We ran r2SCAN, with independent particles on W₃ReC₄ (P6̄m2) and found that its film extinction coefficient at 365 nm is 2.23 and its 365 nm refractive index (RI) of the film is 3.92.